First-principles data

According to BLYP, B1 silicon carbide (remark: doubtful: it includes the strain energy of another functional's geometry) has a total energy with respect to the R3m structure of 978.2 meV per atom. According to MACE-MPA-0 (machine-learned potential), zinc-blende AlP (F-43m) (+1.6% biaxial strain in the (111) plane) has an energy relative to the unstrained structure of 6.521 meV per atom and a mean in-plane stress (negative in compression) of 3.096 GPa.